First-principles data

According to DFT-PBE, AsGa3In3P2Sb3 (Pm, #6) (remark: doubtful: it includes the strain energy of another functional's geometry) has an energy relative to the composition-weighted average of InGaAsSb and InGaPSb in their Pm forms of 3.501 meV atom⁻¹.